formula  space group  system  method  remark  result
Sr interstitial in hydrogenated amorphous silicon nitride (a-SiN:H, 20 at.% H)  -  charge state 0, averaged over cells  DD-PBE0 on r2SCAN geometries  not checked against measurements; the glass is a bond-switching model; a lower path may be missing; the guest binds to a flaw of the glass in some cells  ΔE‡ for 10 Å migration from the lowest-energy site 3.22 eV
SiO2 (amorphous, OH coverage 4.1 nm⁻²)  -  reaction O-H* + Si2Cl6 → O-SiCl3* + SiHCl3 (first ligand exchange; SiCl3 = trichlorosilyl), computational cell spanning 1.45 nm^2  r2SCAN+rVV10  one patch of a glass that a learned potential made; charges from the smooth valence density  Bader charge on the reacting O atom in the transition state -1.56 e; Bader charge on the reacting H atom in the transition state 0.57 e
zinc indium gallium oxide (ZnInGaO4)  R3m, no. 160  substitutional Ce on the Zn site, ordered approximant, 1e20 defects/cc, each with charge +2, excl. free-carrier scattering, directional avg.  PBEsol (partly with r2SCAN force constants) + T-matrix and Boltzmann transport  the same calculation in r2SCAN missed its lab check on dopants that give free carriers; the defect's scattering is probably a little low; the real, disordered material conducts heat much less well; probably a little high, from the phonon mesh  reduction in lattice thermal conductivity at 300 K 40 %; Δ(1/κ) at 300 K 30 m K/kW
hydroxylated hexagonal La2O3(0001) (10.0 OH nm⁻²)  -  reaction O-H* + O-Ta(NtBu)(NEt2)2* → (O)2Ta(NtBu)(NEt2)* + HNEt2 (later ligand exchange; following O-H* + Ta(NtBu)(NEt2)3 → O-Ta(NtBu)(NEt2)2* + HNEt2; the grafted Ta is bonded to one O and one OH of the surface), 1.20 nm² simulation cell  transition-state theory on rev-vdW-DF2//r2SCAN+rVV10  r2SCAN+rVV10 missed its lab check on barriers; may be largely strain; other bonds change too; the products lie above the transition state  decadic logarithm of the kinetic constant for passing over the barrier, k in s⁻¹, at 100 °C 8.2; decadic logarithm of the kinetic constant for passing over the barrier, k in s⁻¹, at 200 °C 9.1; decadic logarithm of the kinetic constant for passing over the barrier, k in s⁻¹, at 300 °C 9.7; decadic logarithm of the kinetic constant for passing over the barrier, k in s⁻¹, at 400 °C 10.1
sapphire (Al2O3)  -  Ge–Ge defect pair (Ge_Al–Ge_Al), charge +1, spin 1/2, about C3 symmetry, nucleus: O with 2 Al at 1.85 to 1.88 Å and 1 Ge at 1.93 Å, 2.25 Å from the atom with the most spin, mean of 3 alike  PBEsol on HSE06 geometries  this charge is never the stable one  ¹⁷O A_iso -50.2 MHz; uniaxial hyperfine constant b of the oxygen-17 nucleus (A∥ = a + 2b) -10.8 MHz; Voronoi atomic spin population ρ 0.071 electrons
polar Pca2_1 Hf0.5Zr0.5O2(001) slab between the O faces of two IrO2(100) electrodes shorted together  -  8 cation planes thick, ordered alloy, rutile IrO2 strained to fit the film, abrupt single-domain model, polarization counted from cubic fluorite, with 1/2 O removed for each outermost cation at its top interface, polarized away from the top interface  RPBE on r2SCAN+rVV10 geometries  not checked against measurements; the reference film became distorted at an interface; includes any change in the interface's reconstruction  energy of the oxygen-poor interface relative to the stoichiometric one (uncorrected, chemical potential set by O2 at 0 K) 2.08 eV per O removed
AlEt3 adsorbed on bare In0.5Ga0.5As(110)  -  undissociated, 0.69 molecules/nm²  ωB97M-V//r2SCAN+rVV10  the same calculation in r2SCAN+rVV10 missed its lab check; the alloy is an ordered stand-in; counts from the monomer, though the vapour can be largely dimers  energy of adsorption, negative when adsorption is favorable -1.62 eV
indium nitride (InN)  -  O at an interstitial site, 1 × 10²⁰ cm⁻³ defects in the +1 charge state, 1 unpaired electron each, excluding scattering by free carriers  PBEsol (partly with r2SCAN force constants) + T-matrix and Boltzmann transport  the same calculation in r2SCAN missed its lab check on dopants that give free carriers; the defect's scattering is probably a little low; leaves out scattering by the defect's spin or reorientation; from a small supercell, whose images affect the defect strongly; the host's gap nearly or wholly closes in this functional; rough, as an atom is too loosely held to be harmonic  average phonon-defect scattering rate at 0.5 THz due to force-constant changes only 0.029 ns⁻¹; average phonon-defect scattering rate at 1 THz due to force-constant changes only 0.71 ns⁻¹; average phonon-defect scattering rate at 1.5 THz due to force-constant changes only 9.2 ns⁻¹; average phonon-defect scattering rate at 2 THz due to force-constant changes only 68 ns⁻¹; average phonon-defect scattering rate at 3 THz due to force-constant changes only 53 ns⁻¹; average phonon-defect scattering rate at 4 THz due to force-constant changes only 36 ns⁻¹
gallium nitride (GaN)  -  Ta at an interstitial site, charge state +3  PBEsol (partly with r2SCAN force constants) + T-matrix  not checked against measurements; the defect's scattering is probably a little low; a charged defect's resonance can depend on the cell's size; rough, as a distortion around the defect is nearly unstable  lowest phonon resonance frequency (sharp or broad resonance) in the scattering phase shifts 1.0 THz
a-In–Ga–Zn–O with cation ratio In:Ga:Zn = 3:2:1  -  Ga atom (bonded to 4 O; 2.57 Å from the defect) at interstitial H (charge -1; as H on metal; nearest metals Zn at 1.8 Å, In at 1.9 Å, Ga at 2.6 Å, Ga at 3.0 Å and In at 3.0 Å)  HSE06 on r2SCAN geometries  such values missed their lab check; a learned potential made the glass; usually not the lowest form at this charge  ⁷¹Ga NMR quadrupolar coupling parameter C_Q -20.7 MHz
La on W's site in amorphous WSi2  -  mean over sites  RPBE on r2SCAN geometries  not checked against measurements; a learned potential made the glass; some hops differ from the host atom's; only 2 sites gave a value; sites were chosen for an easy hop of the host's atom  E_b(solute–V_W), neighbouring pair, positive for attraction 1.90 eV
gadolinium-doped HfO2 in the polar Pca2_1 phase, Gd on 12.5% of cation sites with compensating V_O on 3.12% of O sites  -  film orientation (001), biaxial strain +2%, one Hf28Gd4O62 SQS, switching path: uniform, via Pbcm, oxygen through the cation planes  DFT (LDA)  the same calculation in r2SCAN+rVV10 missed its lab check; real films switch at far lower fields  E_c,int from the path's maximum slope, forward direction 18.6 MV/cm; backward intrinsic coercive field (maximum-slope estimate from the switching path) 27.7 MV/cm
a-In–Ga–Zn–O with cation ratio In:Ga:Zn = 4:1:1  -  O atom (bonded to 3 In and 2 Zn; 2.73 Å from the defect) at interstitial H (charge -1; as H on metal; nearest metals Ga at 1.6 Å, In at 2.0 Å, In at 3.1 Å, In at 3.3 Å and In at 3.4 Å)  HSE06 on r2SCAN geometries  such values missed their lab check; a learned potential made the glass; usually not the lowest form at this charge; includes a lasting rearrangement of the glass  oxygen-17 quadrupolar coupling C_Q -2.64 MHz
gallium-doped Zn2SnO4 (P4122) (Ga on 3.12% of Zn sites, 7.7 × 10²⁰ Ga atoms per cm³)  -  ordered array of neutral impurities, 6 nearest-neighbor O, pure host's r2SCAN lattice, local symmetry 2, spin-orbit coupling neglected  TASK on r2SCAN geometries  not checked against measurements; another form is close in energy, and other methods may prefer it  height of the Fermi level above the conduction band bottom for rigid-band doping of the pure crystal to the same free-electron density 0.888 eV; N(E_F) of the undoped host with rigid bands filled to the same electron concentration 1.6e+21 per eV per cm³
clean NiSi(010) (Pnma setting, b the shortest axis)  -  N atom (in C2H6N; bonded to 2 C, and to Si of the surface) of reacted Sn(NMe2)4 (split into C6H18N3Sn (on Ni and Si) and C2H6N (on Si)), surface concentration Γ = 0.44 nm⁻²  PBEsol ΔSCF on r2SCAN+rVV10 geometries  its lab check passed, but had no case like this; the thin slab distorts; the surface is metastable, as it has a lower form; other products may be lower  E_B(N 1s) (E_F = 0, calibrated to one experimental line) 398.40 eV
SiO2 on the polar faces of GaN  -  Ga atom (bonded to 2 N at 2.14 to 2.17 Å with an angle of 96°; 2.3 Å from the defect's centre; 0.2 Å into the GaN from the interface at the Ga face (0001) of GaN) at an N vacancy (charge -1; 1.3 Å into the GaN from the interface at the Ga face (0001) of GaN) in a stack  PBEsol ΔSCF on HSE06 geometries  atoms' shifts narrowly missed their lab check; one small model of the interface; atoms move off their sites  Ga 2p XPS chemical shift relative to the average binding energy inside defect-free GaN -1.21 eV; Ga 2p core-level shift in the initial-state approximation, relative to the average for atoms inside the GaN in the absence of the defect -1.31 eV; screening contribution to the Ga 2p core-level shift, referenced to the average inside the GaN without the defect 0.10 eV